Simulation summary

At the DFT-PBE level, GeTeO4 in Cmmm, orthorhombic (at a pressure of 5 GPa) shows a harmonic average of the effective mass of holes over crystal directions of 0.555 m0.
At the PBE+D3 level, Al4GaBN6 in Cm, monoclinic (at a pressure of 3 GPa) shows a harmonic average of the effective mass of holes over crystal directions of 0.805 m0.
According to DFT (LDA), Ga2BP3 in P3m1, trigonal has a harmonic average of the effective mass of holes over crystal directions of 0.238 m0.
At the DFT-PBE level, Al2ScYO6 in P-3m1, trigonal (lattice fixed to that of YLuAl2O6) shows a harmonic average of the effective mass of holes over crystal directions of 1.183 m0.
At the DFT-PBE level, HfZrSr2O6 in P4/mmm, tetragonal (lattice fixed to that of Sr2ZrTiO6) (remark: doubtful) shows a harmonic average of the effective mass of holes over crystal directions of 1.206 m0.
At the SCAN level, Hf2PbBaO6 in P4/mmm, tetragonal (remark: doubtful) shows a harmonic average of the effective mass of holes over crystal directions of 1.570 m0.
At the revPBE level, LuNbO4 in P-4m2 shows a harmonic average of the effective mass of holes over crystal directions of 1.433 m0.
At the DFT-r2SCAN level, GaTlTeSe in Ama2, orthorhombic shows a harmonic average of the effective mass of holes over crystal directions of 0.446 m0.
At the DFT-PBE level, Zr2HfSiO8 in C222, orthorhombic (remark: doubtful) shows a harmonic average of the effective mass of holes over crystal directions of 3.360 m0.
According to DFT-PBE, Sn2SbS2Cl3 in Cmc21, orthorhombic has a harmonic average of the effective mass of holes over crystal directions of 2.360 m0.
At the DFT (LDA) level, ordered Sn0.25Si0.75C in Amm2, orthorhombic shows a harmonic average of the effective mass of holes over crystal directions of 0.463 m0.
According to DFT-PBEsol, InAl2AsP2 in Cm has a harmonic average of the effective mass of holes over crystal directions of 0.249 m0, a G_Hill of 38.82 GPa, a polycrystalline Young's modulus (Hill) of 99.38 GPa, a Hill-averaged Poisson ratio of 0.280 and an empirically estimated Vickers hardness of 5.862 GPa.